{"compound": "Nb2SnC MAX phase", "space_group": "P63/mmc", "method": "r2SCAN", "V/N [Å3/atom]": 16}